Computed values

compound  space group  system  theory  remark  electron work function [eV]  experiment
(311)-oriented fluorite-type nickel disilicide surface  -  d_slab = 4.9 Å  r2SCAN+rVV10  -  4.9  NiSi2 (Fm-3m): work function = 5.03 eV
(100)-oriented Pd₂Au₃In₈ surface  Cmmm  d_slab = 9.2 Å  HSE06  doubtful  4.0  -
Sc5SiSe4  I4/m  (100) surface, 17.1 Å film  HSEsol  -  2.9  -
(101̄1)-oriented tin sesquiselenide surface  R3̄c  d_slab = 8.7 Å  N12-SX  doubtful: this k-mesh is coarse for a metal  5.1  -
(110)-oriented Mg₅Rh₄Pt surface  P4/mmm  d_slab = 8.7 Å  r2SCAN+SOC  -  4.3  -
(010)-oriented Ti₂AgAl₃ surface  Cmmm  d_slab = 6.2 Å  v2-sregTM  -  4.3  -
(110)-oriented LiNi₂Si surface  Fm3̄m  d_slab = 5.8 Å  PBEsol  -  4.1  -
Au6Ag5Sn  C2/m  (010) surface, 8.7 Å film  HSE06  -  4.3  -
(001)-oriented Ag₂Zn₃Ga₂ surface  C2/m  d_slab = 13.0 Å  r2SCAN  -  4.5  -
Ni2B  Pnma  (001) surface, 6.2 Å film  PBEsol  -  4.9  -
Nb5In  P4/mmm  (110) surface, 7.2 Å film  PBEsol  -  4.7  -
(110)-oriented ordered Sr₁.₅Ca₀.₅Zn surface  P4/mmm  d_slab = 5.5 Å  PBEsol  -  2.7  -
(112̄0)-oriented CuGePSe surface  R3m  d_slab = 13.4 Å  r2SCAN  -  4.8  -
(100)-oriented Nb₂WMo₆ surface  C2/m  d_slab = 12.1 Å  r2SCAN+SOC  -  3.9  -
(001)-oriented Ru₂CoAl₂ surface  I4/mmm  d_slab = 21.1 Å  LDA  -  3.4  -
(110)-oriented V₈Ir surface  I4/mmm  d_slab = 18.8 Å  r2SCAN+SOC  -  4.9  -